Calculated properties

a-InGaZnO₄ obtained at a quenching rate of 270 K ps⁻¹, O atom (bonded to 3 In and 1 Ga; 3.61 Å from the defect) at an O vacancy (charge 0; the missing O was bonded to 1 In, 1 Ga and 2 Zn; nearest metals Ga at 1.5 Å, In at 1.9 Å, Zn at 2.2 Å, Zn at 2.5 Å and In at 3.5 Å) by HSE06 on r2SCAN geometries (remark: such values missed their lab check; a learned potential made the glass) => C_Q(¹⁷O) 2.38 MHz